Within DFT (r2SCAN), a Sb_Mg center in cubic MgZn₇Se₈ (space group No. 216) (an ordered alloy) is found to have a distance from the Sb atom to its nearest neighbour, Se (charge 0) of 2.73 Å and a displacement of the Sb atom from the lattice site (charge 0) of 0.89 Å.